LaBiO4 (space group P21/c), at 600 K | r2SCAN meta-GGA | lattice contribution to the thermal conductivity along a within one grain of size 100 nm 1.3 W m-1 K-1 | κL ∥ b (within one 100 nm grain) 1.9 W m-1 K-1 | c-axis lattice thermal conductivity of a single 100 nm grain 2.0 W m-1 K-1
NdTiO3 (space group Pnma), at 300 K | r2SCAN+U | lattice contribution to the thermal conductivity along a within one grain of size 100 nm 3.7 W m-1 K-1 | κL ∥ b (within one 100 nm grain) 4.3 W m-1 K-1 | c-axis lattice thermal conductivity of a single 100 nm grain 4.0 W m-1 K-1
BaSr2Y6O12 (space group P-6), at 600 K | r2SCAN meta-GGA | lattice contribution to the thermal conductivity along a within one grain of size 100 nm 1.2 W m-1 K-1 | κL ∥ b (within one 100 nm grain) 1.2 W m-1 K-1 | c-axis lattice thermal conductivity of a single 100 nm grain 2.4 W m-1 K-1
MnSeS (space group R3m), calculated at 600 K | r2SCAN+rVV10 | lattice contribution to the thermal conductivity along a within one grain of size 100 nm 12 W m-1 K-1 | κL ∥ b (within one 100 nm grain) 12 W m-1 K-1 | c-axis lattice thermal conductivity of a single 100 nm grain 0.69 W m-1 K-1
ReLi5O6 (space group C2/m), calculated at 300 K | r2SCAN meta-GGA | lattice contribution to the thermal conductivity along a within one grain of size 100 nm 3.1 W m-1 K-1 | κL ∥ b (within one 100 nm grain) 2.9 W m-1 K-1 | c-axis lattice thermal conductivity of a single 100 nm grain 2.6 W m-1 K-1
V2Mg2CuO8 (space group P21/c), calculated at 300 K | r2SCAN meta-GGA | lattice contribution to the thermal conductivity along a within one grain of size 100 nm 4.2 W m-1 K-1 | κL ∥ b (within one 100 nm grain) 4.4 W m-1 K-1 | c-axis lattice thermal conductivity of a single 100 nm grain 4.1 W m-1 K-1
MgCaP2O7 (space group P-1), calculated at 600 K | r2SCAN meta-GGA | lattice contribution to the thermal conductivity along a within one grain of size 100 nm 1.5 W m-1 K-1 | κL ∥ b (within one 100 nm grain) 1.8 W m-1 K-1 | c-axis lattice thermal conductivity of a single 100 nm grain 1.4 W m-1 K-1
SrCrF4 (space group I4/mcm), at 300 K | r2SCAN+U | lattice contribution to the thermal conductivity along a within one grain of size 100 nm 2.7 W m-1 K-1 | κL ∥ b (within one 100 nm grain) 2.7 W m-1 K-1 | c-axis lattice thermal conductivity of a single 100 nm grain 2.9 W m-1 K-1